Simulation summary

Formula, Symmetry, System, Functional, Remark, Result
Pt3Mo, "Pmmm, no. 47", -, MACE-MPA-0 (machine-learned potential), -, modulus of rigidity (Hill average) 113.2 GPa; aggregate Young's modulus Y (VRH) 299.6 GPa; energy per atom referenced to the Pmmn structure 46.86 meV atom⁻¹; Poisson's ratio (Voigt–Reuss–Hill average) 0.324; polycrystalline P-wave velocity 4.866 km/s; vt (polycrystal) 2.484 km/s
ordered BiIn0.5Ga0.5CO, "P3m1, no. 156", on the lattice of Y2InGaC2O2, HLE17, -, directional harmonic mean hole mass ⟨1/mh*⟩⁻¹ 0.752 m0
InSr, "P6_3/mmc, no. 194", -, GGA-PBEsol, -, ΘD (elastic) 165.8 K
AlIn2As3, "I4/mmm, no. 139", -, PET-MAD-S 1.6 (machine-learned potential), without LO-TO splitting, highest phonon wavenumber at q = 0 (without LO–TO splitting) 238 cm-1
FePdMn2N, P4/mmm, -, LDA, -, magnetic moment 1.17 μB/atom
perovskite strontium ferrate(IV), -, -, CHGNet 0.3.0 (machine-learned potential), -, volume 12.0 A^3/atom
Cu8Ru, I4/mmm, -, HISS, -, volume 12.1 A^3/atom
Pd7Fe2, "Fmmm, no. 69", spins alternating (100) planes, GGA-PBEsol, -, D_calc 11.26 g/cc; average nearest-neighbor distance ⟨dNN⟩ 2.630 angstrom
PtNi2Ga, I-4m2, -, MACE-MPA-0 (machine-learned potential), without LO-TO splitting, highest phonon wavenumber at q = 0 (without LO–TO splitting) 219 cm-1
AuScMg, "P-62m, no. 189", -, r²SCAN, -, volume 20.1 A^3/atom
PbPt2Pu2, "P4/mbm, no. 127", -, LDA, -, formation energy -0.70 eV atom⁻¹
ordered Mo0.5W0.5O3, "P4mm, no. 99", -, vdW-DF, without LO-TO splitting, highest phonon wavenumber at q = 0 (without LO–TO splitting) 972 cm-1